Simulation summary

* Ti2Sc2GeSi (space group P4mm): DFT (r2SCAN) ΔEf -0.77 eV per atom